Calculated properties

HSE predicts that the (Au_Si–N_Si) defect complex in c-Si (charge +1, spin 1/2, about C1 symmetry, nucleus: Si with 3 Si at 2.32 to 2.37 Å and 1 Au at 2.42 Å, 4.07 Å from the atom with the most spin) has a net unpaired spin inside the atomic Voronoi polyhedron of 0.172 electrons, a N_s↑ − N_s↓ in the atom's PAW sphere of 0.007 electrons, a l = 1 component of the spin population in the atom's PAW sphere of 0.066 electrons and a d-projected spin magnetization within the atom's PAW sphere of 0.002 electrons.
DD-PBE0 on HSE06 geometries predicts that the (F_C–V_C) defect complex in 4H-SiC (4H polytype, charge 0, spin 1/2, on the quasi-cubic site of C and the quasi-cubic site of C, about C1 symmetry, nucleus: Si with 3 C at 1.83 to 1.86 Å, with the most spin) has a net unpaired spin inside the atomic Voronoi polyhedron of 0.417 electrons.
DD-PBE0 on HSE06 geometries predicts that the point defect Al_Hf in polar orthorhombic HfO2 (Pca21, #29) (charge 0, spin 1/2, about C1 symmetry, nucleus: Hf with 7 O at 2.01 to 2.44 Å, 2.44 Å from the atom with the most spin) (remark: a lower, rearranged state exists; the electron may be partly the host's own) has a net unpaired spin inside the atomic Voronoi polyhedron of -0.007 electrons.
HSE gives the (Hf_Si–V_O) defect complex in alpha-quartz SiO2 (P3221, #154) (charge -1, spin 1/2, about C1 symmetry, nucleus: Si with 3 O at 1.68 Å and 1 Hf at 2.62 Å, 2.62 Å from the atom with the most spin) (remark: a lower, rearranged state exists) a net unpaired spin inside the atomic Voronoi polyhedron of 0.166 electrons, a N_s↑ − N_s↓ in the atom's PAW sphere of -0.007 electrons, a l = 1 component of the spin population in the atom's PAW sphere of 0.016 electrons and a d-projected spin magnetization within the atom's PAW sphere of 0.017 electrons.